Computed values

| crystal | symmetry | functional | remark | bulk modulus B [GPa] |
|---|---|---|---|---|
| GaAl2BSb4 | #6 | PBEsol | - | 61 |
| Hg3Zn3Se2S2Te2 | #8 | PBEsol | - | 55 |
| Ru2Co3Ag | #123 | HSE06 | doubtful: it relaxed to a cell whose proportions differ from the given one's by over 8% | 151 |
| Mg4ZnSe5 | #87 | WC | - | 67 |
| SbInF6 | R-3 | PBEsol | - | 9 |
| AgCuTl2S4 | #121 | SevenNet-l3i5 (machine-learned potential) | - | 50 |
| Cs4H4TeS3 | Cm | PBEsol | - | 15 |
| Ti5WGa2 | #139 | PET-OMat-S (machine-learned potential) | - | 127 |
| CdZnGeSe4 | #82 | PBEsol | - | 39 |
| YPtAl | #189 | PET-OMAD-S (machine-learned potential) | - | 111 |
| PtSe2I6 | #2 | rev-vdW-DF2 | - | 14 |
| CaLaAuIn | #216 | HSE06 | - | 51 |
| MgHgZn2Te4 | I-42m | HSE06 | - | 43 |
| Ca2AuPd | #123 | PBEsol | - | 60 |
| CdPb3S4 | #221 | HSE06 | - | 59 |
| RbCu2AgTeSe | #8 | LDA | - | 21 |
| Ti2W2Co2CuPt | Fmmm | HSE06 | - | 234 |
| laitakarite (Bi4Se2S) | - | LDA | - | 48 |
| BaSrCa2Si2 | #31 | SevenNet-l3i5+D3(BJ) (machine-learned potential) | - | 36 |
| VAg2 | #63 | PBEsol | not the ground state | 130 |
| In4AlP2N3 | #44 | PET-MAD-S 1.6 (machine-learned potential) | - | 106 |
| Fr2NaInF6 | #225 | PBEsol | - | 37 |
| Pb3CdTe4 | #12 | GFN1-xTB (tight binding) | - | 73 |
| Rb5H4Cl | Immm | SOGGA | - | 13 |
| MgCd3SeTeS2 | Amm2 | MACE-MPA-0 (machine-learned potential) | - | 43 |
| Zr4Ta4CuAu3 | #107 | MACE-MPA-0 (machine-learned potential) | - | 144 |
| La2Ga3C | #44 | PET-OMAD-S (machine-learned potential) | - | 75 |
| BeMg3O4 | I-42m | PBEsol | - | 138 |
| WTa2VC3 | R3m | PBEsol | - | 305 |
| ZrVW2 | #123 | SevenNet-l3i5 (machine-learned potential) | doubtful: it relaxed to a cell whose proportions differ from the given one's by over 8% | 188 |
| MoFe3Si2 | #123 | MACE-MPA-0 (machine-learned potential) | - | 226 |
| VRuF6 | R-3 | PBEsol | - | 36 |